Simulation summary

- FeMn3BaF11 [C2]: HSE06 calculated minimum direct band gap 2.20 eV